DFT results

compound & space group & case & method & ionization potential [eV] & measured \\
\hline
2H-SnS2 & P-3m1 & sheet, 3 layers & PBE0@PBE & 7.60 & SnS2 (P-3m1): ionisation energy 6.44 eV (single crystal, 300 K, slight surface contamination, possible band bending, XPS) \\
HgS & - & thin film exposing the (110) face, roughly 12 Å in thickness, outermost S sites occupied by Se & WC & 5.26 & - \\